Formula & Symmetry & Functional & Result \\
\hline
Sc3S4 & I4/mmm & r2SCAN & electrical resistivity at 300 K 25.6 uOhm cm \\
ScTi$_{2}$N$_{3}$ & P$\bar{3}$m1 & r2SCAN & calculated density 5.02 g/cm³; signed distance to the hull of all other phases (positive above) 0 meV per atom; DOS at E$_{F}$ 0.33 per eV per atom \\
TlLaTe$_{4}$ & P4/nbm & strained cells' levels (r2SCAN, without spin-orbit coupling) & hole deformation potential 2.6 eV \\
CaSn$_{2}$O$_{3}$(010) surface & Pnma & r2SCAN & ionization potential 5.08 eV \\